Computed values

AlNbO₃ [P2₁] was studied in DFT (r2SCAN), where its formation energy equals -2.92 eV/atom.
BaZrAs₂ [R3̄m] was studied in DFT (r2SCAN), where its formation energy equals -1.33 eV/atom.
Within DFT (r2SCAN), Zr2CSb2 [P63/mmc] is found to have a formation energy of -0.68 eV/atom.
RaMn₄FeGe₂Sb [P4/mmm] was studied in DFT (r2SCAN), where its formation energy equals -0.31 eV/atom.
ordered Mg₀.₅Zn₀.₅Te₀.₆Se₀.₄ [P4̄m2] was studied in hybrid DFT (HSE06), where its formation energy equals -0.97 eV/atom.
Within r²SCAN+rVV10, RbLaSi₂Te₂O₁₂ [C2] is found to have a formation energy of -2.18 eV/atom.
Ba₄Ta₇O₁₅ [P4/mmm] was studied in DFT (r2SCAN), where its formation energy equals -2.95 eV/atom.
Ca23ZrW7PoO48 [P-1] was studied in r²SCANh, where its formation energy equals -2.99 eV/atom.
Within DFT (r2SCAN), WNi6Sn [Pmm2] is found to have a formation energy of -0.05 eV/atom.
Bi₁₂HfO₂₀ [I23] was studied in DFT (r2SCAN), where its formation energy equals -1.49 eV/atom.
Within r²SCAN+rVV10, ordered Mg₀.₇₅Cd₀.₂₅Sc₂Se₄ [P4̄m2] is found to have a formation energy of -1.78 eV/atom.
LiBaSrIrO₆ [P4/nmm] was studied in DFT (r2SCAN), where its formation energy equals -2.02 eV/atom.
rhombohedral LaGaO₃ [R3̄c] was studied in r²SCAN+U, where its formation energy equals -3.05 eV/atom.
TlMg₅RhSn₁₁O₃₀ [Cm] was studied in hybrid DFT (HSE06), where its formation energy equals -1.76 eV/atom.
Mg₃NiO₄ [Pm3̄m] was studied in r²SCAN+U+rVV10, where its formation energy equals -2.61 eV/atom.
Within DFT (r2SCAN), Na₄Pt₆Ga₇ [Im3̄m] is found to have a formation energy of -0.47 eV/atom.
ZrGeSi [Cmcm] was studied in DFT (r2SCAN), where its formation energy equals -0.65 eV/atom.
Cu₂Al₄S₇ [C2] was studied in hybrid DFT (HSE06), where its formation energy equals -1.07 eV/atom.
Within r²SCANh, LiZr₂N₃ [P3̄m1] is found to have a formation energy of -1.68 eV/atom.
Within DFT (r2SCAN), Sc₆Al₄N₃ [Cmcm] is found to have a formation energy of -1.19 eV/atom.
Within DFT (r2SCAN), Li₂Ba₂(O₂)₃ [P1̄] is found to have a formation energy of -1.80 eV/atom.
Cs₇AsTe₂ [P6₃/mmc] was studied in r²SCAN+rVV10, where its formation energy equals -0.91 eV/atom.
CoRhSi [Pnma] was studied in DFT (r2SCAN), where its formation energy equals -0.55 eV/atom.
Within DFT (r2SCAN), CsRh₁₀Al₈Te₂ [P4/mmm] is found to have a formation energy of -1.03 eV/atom.